Simulation summary

With r²SCAN on HSE06 geometries, we obtain for the (Nb(Hf) + F(i)) complex in monoclinic HfO2 (charge +1, spin 1/2, about C1 symmetry, nucleus: Hf with 7 O at 2.06 to 2.22 Å, 2.18 Å from the atom with the most spin) (remark: the isotropic part lacks core polarization) an isotropic ¹⁷⁷Hf hyperfine coupling a of -16.7 MHz and an axial ¹⁷⁷Hf hyperfine coupling b (A∥ = a + 2b) of -0.70 MHz.